Simulation summary

EAM (force field) predicts that the Co-Cu compound Co2Cu5 (#12) (remark: without LO-TO splitting) has a highest zone-center phonon of 290 cm-1. PBEsol predicts that La2AsSe (P4/mmm) (remark: without LO-TO splitting) has a highest zone-center phonon of 180 cm-1.